When As interstitial at the interstitial-type Frank partial dislocation in Si [Fd-3m] (Burgers vector 1/3⟨111⟩, line along ⟨110⟩, fault plane (111), core structure: 5/7 ring, with every atom fourfold, one defect per 15.4 Å of line) is calculated with HSE06 on r2SCAN geometries (remark: the same calculation in r2SCAN missed its lab check), the binding energy to the dislocation (positive if they attract, Fermi level at mid-gap, charge +1 at the core and 0 in the bulk) is 2.80 eV, the binding energy to the dislocation (positive if they attract, charge 0) is 2.66 eV and the binding energy to the dislocation (positive if they attract, charge -1) is 2.63 eV.
When interstitial Na at the Si core of the Lomer edge dislocation in SiC [F-43m] (Burgers vector 1/2⟨110⟩, line along ⟨110⟩, glide plane (001), core structure: 5/7 ring, one defect per 12.3 Å of line) is calculated with r2SCAN meta-GGA (remark: this method missed its lab check in Si; the crystal between the cell's cores is strongly sheared), the binding energy to the dislocation (positive if they attract, charge +1) is 5.06 eV.